## α-In₂Se₃/α-In₂Se₃ bilayer (top layer fourfold side down, bottom layer fourfold side up) undergoing interlayer translation from AcBbA BcCaB to AcBbA CaAbC, biaxial strain of +1%, stacking sequence read from the bottom up, capital letters denote anions
r2SCAN+rVV10 results
remark: not checked against measurements
magnitude of the electrostatic potential step across a lone α-In2Se3 layer on this lattice: 1.345 V
C11 (2D, monolayer): 72.0 N/m
C12 (2D, monolayer): 27.3 N/m